First-principles data

Task: estimate the rev-vdW-DF2 on r²SCAN+rVV10 geometries result for one Xe atom in amorphous fluorinated silicon oxide (SiOF) with 7 at.% fluorine (simulation cell Si$_{36}$F$_8$O$_{68}$) (remark: not checked against measurements; the glass is a bond-switching model).
Answer: barrier to permeation (highest point of the easiest path through the glass, relative to the free gas, median over 5 cells) 1.49 eV and barrier to diffusion (highest point of the easiest path through the glass, relative to the lowest site, median over 5 cells) 1.68 eV

Task: estimate the PBE0-D3(BJ) on r²SCAN+rVV10 geometries result for one H2 molecule in non-crystalline InGaZnO$_4$ (remark: not checked against measurements; a learned potential made the glass; for the intact gas, which may also react with the glass; in some cells a lower path may be missing, or the gas reacts beyond the saddle).
Answer: barrier to permeation (highest point of the easiest path through the glass, relative to the free gas, median over 5 cells) 1.73 eV

Q: What does rev-vdW-DF2 on r²SCAN+rVV10 geometries give for one H2 molecule in H-free amorphous silicon oxycarbide with 9 at.% C (Si$_{42}$C$_{10}$O$_{64}$ model) (at one cell's bottleneck, in a ring of 6 Si, 1 C and 5 O atoms, centred 1.72 Å from the nearest atom of the undisturbed glass, closest contact H to O 2.18 Å) (remark: not checked against measurements; the glass is a bond-switching model)?
A: The barrier to permeation (highest point of the easiest path through the glass, relative to the free gas) is 1.07 eV and the barrier to diffusion (highest point of the easiest path through the glass, relative to the lowest site) is 1.21 eV.

Task: estimate the PBE0-D3(BJ) on r²SCAN+rVV10 geometries result for one He atom in densified vitreous SiO$_2$ (remark: not checked against measurements; the glass is a bond-switching model).
Answer: barrier to permeation (highest point of the easiest path through the glass, relative to the free gas, median over 5 cells) 0.49 eV and barrier to diffusion (highest point of the easiest path through the glass, relative to the lowest site, median over 5 cells) 0.52 eV

Task: estimate the PBE0-D3(BJ) on r²SCAN+rVV10 geometries result for one He atom in Si$_{36}$N$_{22}$C$_{28}$H$_{54}$ model of a-SiCN:H at 39 at% H (at one cell's bottleneck, centred 2.11 Å from the nearest atom of the undisturbed glass, closest contact He to H 2.24 Å) (remark: not checked against measurements; the glass is a bond-switching model).
Answer: barrier to permeation (highest point of the easiest path through the glass, relative to the free gas) 0.03 eV and barrier to diffusion (highest point of the easiest path through the glass, relative to the lowest site) 0.07 eV

Task: estimate the r²SCAN on r²SCAN+rVV10 geometries result for one He atom in organosilicate glass (SiCOH) with one methyl group to three Si (modelled as Si30C10O55H30) (at one cell's bottleneck, in a ring of 9 Si and 9 O atoms, centred 2.13 Å from the nearest atom of the undisturbed glass, closest contact He to H 2.21 Å) (remark: not checked against measurements; the glass is a bond-switching model; the top is approximate, as no saddle converged).
Answer: barrier to permeation (highest point of the easiest path through the glass, relative to the free gas) 0.10 eV and barrier to diffusion (highest point of the easiest path through the glass, relative to the lowest site) 0.10 eV

Task: estimate the r²SCAN+rVV10 result for one Kr atom in amorphous Al2O3 (remark: not checked against measurements; a learned potential made the glass; in some cells the gas only turns or shifts at the saddle, or one of the path's saddles is unconfirmed, so the barrier may be too low, or a lower path may be missing, or the top is approximate, as no saddle converged).
Answer: barrier to permeation (highest point of the easiest path through the glass, relative to the free gas, median over 5 cells) 6.41 eV, barrier to permeation with zero-point energy (highest point of the easiest path through the glass, relative to the free gas, median over 5 cells) 6.44 eV, barrier to diffusion (highest point of the easiest path through the glass, relative to the lowest site, median over 5 cells) 4.66 eV and barrier to diffusion with zero-point energy (highest point of the easiest path through the glass, relative to the lowest site, median over 5 cells) 4.66 eV

Q: What does rev-vdW-DF2 on r²SCAN+rVV10 geometries give for one Xe atom in a-SiC:H with 42 at.% H (modeled as Si$_{40}$C$_{44}$H$_{60}$) (at one cell's bottleneck, in a ring of 14 Si and 11 C atoms, centred 1.14 Å from the nearest atom of the undisturbed glass, closest contact Xe to H 2.35 Å) (remark: not checked against measurements; the glass is a bond-switching model)?
A: The barrier to permeation (highest point of the easiest path through the glass, relative to the free gas) is 4.31 eV and the barrier to diffusion (highest point of the easiest path through the glass, relative to the lowest site) is 3.07 eV.

Task: estimate the PBE0-D3(BJ) on r²SCAN+rVV10 geometries result for one HCl molecule in B- and P-doped silica glass with B:P:Si = 3:2:14 (simulated as Si$_{28}$B$_6$P$_4$O$_{75}$) (at one cell's bottleneck, centred 1.49 Å from the nearest atom of the undisturbed glass, closest contact H to O 1.97 Å) (remark: not checked against measurements; the glass is a bond-switching model; for the intact gas, which may also react with the glass; the gas reacts beyond the saddle).
Answer: barrier to permeation (highest point of the easiest path through the glass, relative to the free gas) 1.86 eV and barrier to diffusion (highest point of the easiest path through the glass, relative to the lowest site) 2.41 eV

Task: estimate the PBE0-D3(BJ) on r²SCAN+rVV10 geometries result for one CH4 molecule in amorphous Si4O5N2 (at one cell's bottleneck, in a ring of 8 Si, 3 N and 5 O atoms, centred 1.9 Å from the nearest atom of the undisturbed glass, closest contact H to O 2.10 Å) (remark: not checked against measurements; a learned potential made the glass).
Answer: barrier to permeation (highest point of the easiest path through the glass, relative to the free gas) 1.55 eV and barrier to diffusion (highest point of the easiest path through the glass, relative to the lowest site) 1.65 eV

Task: estimate the rev-vdW-DF2 on r²SCAN+rVV10 geometries result for one NH3 molecule in amorphous SiN:H network in which H makes up 20% of the atoms (Si$_{44}$N$_{62}$H$_{26}$ cell) (at one cell's bottleneck, in a ring of 7 Si and 7 N atoms, centred 1.45 Å from the nearest atom of the undisturbed glass, closest contact H to H 1.67 Å) (remark: not checked against measurements; the glass is a bond-switching model; bonds of the glass change; for the intact gas, which may also react with the glass; a lower path may be missing).
Answer: barrier to permeation (highest point of the easiest path through the glass, relative to the free gas) 2.68 eV

Task: estimate the PBE0-D3(BJ) on r²SCAN+rVV10 geometries result for one HF molecule in a-BN with sp² hybridization (at one cell's bottleneck, centred 1.84 Å from the nearest atom of the undisturbed glass, closest contact H to N 1.88 Å) (remark: not checked against measurements; the glass is a bond-switching model; for the intact gas, which may also react with the glass; the gas reacts beyond the saddle).
Answer: barrier to permeation (highest point of the easiest path through the glass, relative to the free gas) 2.41 eV and barrier to diffusion (highest point of the easiest path through the glass, relative to the lowest site) 2.88 eV